{"formula": "trigonal Cs3Bi2I6Cl3", "sg": "P-3m1", "xc": "r2SCAN+rVV10", "centroid of the occupied I 5p PDOS (E_VBM = 0) [eV]": -1.19, "Cl 3p electron count per atom (filled states)": 5.6, "centroid of the occupied Cl 3p PDOS (E_VBM = 0) [eV]": -2.30}
{"formula": "Cs3Pu2Cl9", "sg": "R-3c", "xc": "r2SCAN+U", "centroid of the occupied Cl 3p PDOS (E_VBM = 0) [eV]": -2.66}
{"formula": "trigonal Sb3TeAt7", "sg": "P3m1", "xc": "r2SCAN+rVV10", "centroid of the occupied Te 5p PDOS (E_VBM = 0) [eV]": -2.11, "At 6p electron count per atom (filled states)": 5.1, "centroid of the occupied At 6p PDOS (E_VBM = 0) [eV]": -1.83}
{"formula": "KNaHfTe3", "sg": "C2/m", "xc": "r2SCAN+rVV10", "centroid of the occupied Te 5p PDOS (E_VBM = 0) [eV]": -1.97}